According to r2SCAN, SnIr2Sc3 [P4/mmm, tetragonal] has a shear modulus G of 54.1 GPa, a Young's modulus of elasticity of 140 GPa, a Poisson coefficient of 0.30, a ρ_calc of 9.41 g cm⁻³, a bulk modulus of elasticity of 115 GPa and a universal anisotropic index of 0.57.

According to r²SCAN+U, Zr3FeF15 [R-3c, rhombohedral] has a shear modulus G of 57.0 GPa, a Young's modulus of elasticity of 145 GPa, a Poisson coefficient of 0.27, a ρ_calc of 4.48 g cm⁻³, a bulk modulus of elasticity of 102 GPa and a universal anisotropic index of 2.6.

According to r2SCAN, BiSc3P2 [P6_3/mmc, hexagonal] has a shear modulus G of 45.7 GPa, a Young's modulus of elasticity of 117 GPa, a Poisson coefficient of 0.28, a ρ_calc of 5.30 g cm⁻³, a bulk modulus of elasticity of 87.8 GPa and a universal anisotropic index of 0.63.

At the r2SCAN level, Zn2PtMg3Y3 [P-62m, hexagonal] shows a shear modulus G of 26.4 GPa, a Young's modulus of elasticity of 69.9 GPa, a Poisson coefficient of 0.32, a ρ_calc of 5.50 g cm⁻³, a bulk modulus of elasticity of 65.9 GPa and a universal anisotropic index of 1.3.

According to r²SCAN+rVV10, NH4Li(NH3)4PNH2S3·NH3 [P-1] has a shear modulus G of 7.4 GPa, a Young's modulus of elasticity of 19.1 GPa, a Poisson coefficient of 0.29, a ρ_calc of 1.36 g cm⁻³, a bulk modulus of elasticity of 14.5 GPa and a universal anisotropic index of 1.3.

At the r2SCAN level, AlNi3Si [C2/m, monoclinic] shows a shear modulus G of 80.9 GPa, a Young's modulus of elasticity of 214 GPa, a Poisson coefficient of 0.32, a ρ_calc of 6.94 g cm⁻³, a bulk modulus of elasticity of 201 GPa and a universal anisotropic index of 1.1.

According to r2SCAN, Pd5V [Cmmm, orthorhombic] has a shear modulus G of 65.5 GPa, a Young's modulus of elasticity of 175 GPa, a Poisson coefficient of 0.34, a ρ_calc of 11 g cm⁻³, a bulk modulus of elasticity of 183 GPa and a universal anisotropic index of 1.3.

At the r2SCAN level, TmCoIn5 [P4/mmm] shows a shear modulus G of 39.4 GPa, a Young's modulus of elasticity of 101 GPa, a Poisson coefficient of 0.29, a ρ_calc of 8.80 g cm⁻³, a bulk modulus of elasticity of 78.8 GPa and a universal anisotropic index of 0.08.

At the r2SCAN level, Ga12PtY4 [Im-3m, cubic] shows a shear modulus G of 61.7 GPa, a Young's modulus of elasticity of 150 GPa, a Poisson coefficient of 0.22, a ρ_calc of 7.31 g cm⁻³, a bulk modulus of elasticity of 88.4 GPa and a universal anisotropic index of 0.00.

According to r2SCAN, Zr3Ta3N [Fd-3m] has a shear modulus G of 55.9 GPa, a Young's modulus of elasticity of 150 GPa, a Poisson coefficient of 0.34, a ρ_calc of 11 g cm⁻³, a bulk modulus of elasticity of 160 GPa and a universal anisotropic index of 0.16.

At the r2SCAN level, Zr3Li14K2O14 [Immm, orthorhombic] shows a shear modulus G of 53.6 GPa, a Young's modulus of elasticity of 134 GPa, a Poisson coefficient of 0.25, a ρ_calc of 3.18 g cm⁻³, a bulk modulus of elasticity of 87.9 GPa and a universal anisotropic index of 0.25.

According to r2SCAN, Ga2Ru4FeMg [P4/mmm, tetragonal] has a shear modulus G of 102 GPa, a Young's modulus of elasticity of 263 GPa, a Poisson coefficient of 0.28, a ρ_calc of 9.56 g cm⁻³, a bulk modulus of elasticity of 203 GPa and a universal anisotropic index of 0.70.

At the r2SCAN level, Al4SrBaO8 [P-31m, trigonal] shows a shear modulus G of 53.1 GPa, a Young's modulus of elasticity of 136 GPa, a Poisson coefficient of 0.28, a ρ_calc of 4.03 g cm⁻³, a bulk modulus of elasticity of 103 GPa and a universal anisotropic index of 0.14.

According to r2SCAN, Ga8AuY2 [P4/mmm, tetragonal] has a shear modulus G of 32.4 GPa, a Young's modulus of elasticity of 85.3 GPa, a Poisson coefficient of 0.32, a ρ_calc of 7.34 g cm⁻³, a bulk modulus of elasticity of 76.9 GPa and a universal anisotropic index of 0.24.

According to r2SCAN, Rh2NiSc [P4/mmm, tetragonal] has a shear modulus G of 78.5 GPa, a Young's modulus of elasticity of 206 GPa, a Poisson coefficient of 0.31, a ρ_calc of 9.15 g cm⁻³, a bulk modulus of elasticity of 182 GPa and a universal anisotropic index of 1.1.

At the r2SCAN level, YTa3O9 [P1] shows a shear modulus G of 77.1 GPa, a Young's modulus of elasticity of 200 GPa, a Poisson coefficient of 0.30, a ρ_calc of 7.30 g cm⁻³, a bulk modulus of elasticity of 163 GPa and a universal anisotropic index of 0.93.

According to r²SCAN+U, Al8CoZn3O16 [P-4m2, tetragonal] has a shear modulus G of 107 GPa, a Young's modulus of elasticity of 276 GPa, a Poisson coefficient of 0.28, a ρ_calc of 4.57 g cm⁻³, a bulk modulus of elasticity of 212 GPa and a universal anisotropic index of 0.75.

At the r2SCAN level, WZn2AgO6 [P1, triclinic] shows a shear modulus G of 41.3 GPa, a Young's modulus of elasticity of 108 GPa, a Poisson coefficient of 0.31, a ρ_calc of 7.04 g cm⁻³, a bulk modulus of elasticity of 69.7 GPa and a universal anisotropic index of 2.5.

According to r2SCAN, Fe3MnTa4 [P4/mmm, tetragonal] has a shear modulus G of 95.6 GPa, a Young's modulus of elasticity of 251 GPa, a Poisson coefficient of 0.31, a ρ_calc of 13.7 g cm⁻³, a bulk modulus of elasticity of 223 GPa and a universal anisotropic index of 0.18.

According to r2SCAN, PtY4PS2 [P2/m, monoclinic] has a shear modulus G of 45.4 GPa, a Young's modulus of elasticity of 116 GPa, a Poisson coefficient of 0.28, a ρ_calc of 5.94 g cm⁻³, a bulk modulus of elasticity of 86.1 GPa and a universal anisotropic index of 0.70.

According to r2SCAN, Ga9Ru2Ca3 [Immm, orthorhombic] has a shear modulus G of 50.6 GPa, a Young's modulus of elasticity of 126 GPa, a Poisson coefficient of 0.25, a ρ_calc of 6.23 g cm⁻³, a bulk modulus of elasticity of 82.7 GPa and a universal anisotropic index of 0.26.

At the r²SCAN+rVV10 level, BiZnSr2As [P2_1/m, monoclinic] shows a shear modulus G of 18.5 GPa, a Young's modulus of elasticity of 47.1 GPa, a Poisson coefficient of 0.27, a ρ_calc of 5.53 g cm⁻³, a bulk modulus of elasticity of 32.6 GPa and a universal anisotropic index of 1.2.

According to r2SCAN, Nb4TiB6 [Cmmm, orthorhombic] has a shear modulus G of 220 GPa, a Young's modulus of elasticity of 519 GPa, a Poisson coefficient of 0.18, a ρ_calc of 6.87 g cm⁻³, a bulk modulus of elasticity of 270 GPa and a universal anisotropic index of 0.07.

At the r²SCAN+rVV10 level, C17H9Cl2NO3Pb [P-1] shows a shear modulus G of 5.0 GPa, a Young's modulus of elasticity of 13.5 GPa, a Poisson coefficient of 0.34, a ρ_calc of 2.48 g cm⁻³, a bulk modulus of elasticity of 11.9 GPa and a universal anisotropic index of 4.5.

At the r2SCAN level, PtNiYLa [Amm2, orthorhombic] shows a shear modulus G of 24.2 GPa, a Young's modulus of elasticity of 66.0 GPa, a Poisson coefficient of 0.37, a ρ_calc of 8.85 g cm⁻³, a bulk modulus of elasticity of 81.9 GPa and a universal anisotropic index of 0.50.

According to r²SCAN+U, Mo3VFeMgO14 [P2_1, monoclinic] has a shear modulus G of 27.4 GPa, a Young's modulus of elasticity of 71.2 GPa, a Poisson coefficient of 0.30, a ρ_calc of 3.62 g cm⁻³, a bulk modulus of elasticity of 52.9 GPa and a universal anisotropic index of 0.99.

According to r2SCAN, TaPr3O7 [Cmcm, orthorhombic] has a shear modulus G of 78.9 GPa, a Young's modulus of elasticity of 199 GPa, a Poisson coefficient of 0.26, a ρ_calc of 7.36 g cm⁻³, a bulk modulus of elasticity of 132 GPa and a universal anisotropic index of 0.33.

At the r2SCAN level, SrCaIr2N2 [P-4m2] shows a shear modulus G of 59.2 GPa, a Young's modulus of elasticity of 153 GPa, a Poisson coefficient of 0.29, a ρ_calc of 8.52 g cm⁻³, a bulk modulus of elasticity of 103 GPa and a universal anisotropic index of 3.9.

At the r2SCAN level, CeCo4B4-type Rh4HoB4 shows a shear modulus G of 102 GPa, a Young's modulus of elasticity of 270 GPa, a Poisson coefficient of 0.32, a ρ_calc of 9.91 g cm⁻³, a bulk modulus of elasticity of 246 GPa and a universal anisotropic index of 0.43.

According to r2SCAN, Pd4VNb [C2/m, monoclinic] has a shear modulus G of 70.5 GPa, a Young's modulus of elasticity of 188 GPa, a Poisson coefficient of 0.34, a ρ_calc of 10.5 g cm⁻³, a bulk modulus of elasticity of 186 GPa and a universal anisotropic index of 2.1.

At the r2SCAN level, SnGaInY [Pmmm, orthorhombic] shows a shear modulus G of 30.0 GPa, a Young's modulus of elasticity of 78.0 GPa, a Poisson coefficient of 0.30, a ρ_calc of 6.99 g cm⁻³, a bulk modulus of elasticity of 65.5 GPa and a universal anisotropic index of 0.24.

According to r2SCAN, RhCoLaGe2 [I-4m2, tetragonal] has a shear modulus G of 56.3 GPa, a Young's modulus of elasticity of 145 GPa, a Poisson coefficient of 0.28, a ρ_calc of 8.13 g cm⁻³, a bulk modulus of elasticity of 112 GPa and a universal anisotropic index of 0.26.